Computed values

Task: estimate the a learned potential, quasi-harmonic to first order, on a structure that the potential relaxed and DFT didn't result for FeCo₆ (#148).
Answer: mean linear thermal expansivity at 300 K calculated with a machine-learned force field (MLFF) 11.9 10⁻⁶/K, MLIP-predicted mean CLTE, 300 K to 1000 K 12.5 10⁻⁶/K, average Grüneisen parameter at 300 K from a machine-learning potential 2.02, αV KT (300 K, ML potential) 7.08 MPa/K, linear thermal expansion coefficient along the a axis at 300 K from a machine-learning potential 11.8 10⁻⁶/K and linear thermal expansion coefficient along the b axis at 300 K from a machine-learned potential 11.8 10⁻⁶/K

Task: estimate the r²SCAN result for BiTiO4 (P-1).
Answer: bulk modulus B 141 GPa

Q: What does r2SCAN+DMFT at 600 K with no U on the anions, paramagnetic, from the conductivity under 0.5 eV give for MgTi₄N₅ (#71)?
A: The effective plasma frequency ωp from the DMFT optical spectral weight below 0.5 eV is 5.00 eV.

Q: What does r2SCAN+U give for CuMnVO4 (Cmcm) (remark: with a line 93% as strong at 697 cm⁻¹)?
A: The frequency ω of the phonon with the highest infrared intensity is 799 cm-1.

Q: What does PBE0 give for BaCu₂O₂ (#141)?
A: The net magnetization is 0.00 Bohr magnetons per atom.

Q: What does r2SCAN+rVV10 give for Hf₂SnSb₃ (#115)?
A: The mean atomic volume is 23.5 Å³/atom.

Task: estimate the r2SCAN+U result for SnVO₄ (#65).
Answer: bulk modulus B 234 GPa

Q: What does r²SCAN give for Er₄Ni₃Si (#25)?
A: The E_form is -0.57 eV atom⁻¹.

Q: What does r2SCAN+rVV10 give for As₃TeSe₂ (#164)?
A: The mass density is 5.83 g/cm³, the energy relative to competing phases is 30 meV per atom, the cohesive energy is 2.90 eV atom⁻¹ and the N(EF) is 0.025 per eV per atom.

Q: What does r2SCAN+U give for BaV₈O₁₆ (#2)?
A: The bulk modulus B is 143 GPa.

Q: What does r²SCAN give for LaPdTl (P-62m)?
A: The calculated bandgap energy is 0.00 eV.

Q: What does r2SCAN+rVV10 give for SrSb₂O(BO₃)₂ (#176)?
A: The rigidity modulus is 24 GPa and the Young's modulus E is 63 GPa.

Q: What does r²SCAN give for YCoGa₂ (#63)?
A: The highest magnetic moment on any atom is 0.99 μB, the spontaneous magnetization is 0.00 T, the absolute spin polarisation at the Fermi level is 0.00 % and the energy by which FM order is favored over the best competing order is -16 meV per magnetic atom.

Task: estimate the r²SCAN result for anosovite-type tantalum(V) nitride.
Answer: rigidity modulus 109 GPa and Young's modulus E 286 GPa

Q: What does r²SCAN give for the (101̄0) facet of Nd₂Zn₆Ge₃ (#189)?
A: The surface energy per unit area is 1.15 J/m^2.

Task: estimate the r2SCAN, for the best-conducting or the mean polarisation result for PtTi₃N₂ (#194) (remark: above a zero of ε1 at 4.28 eV that is too damped to count).
Answer: lowest plasmon energy (best-conducting or mean polarization) 12.83 eV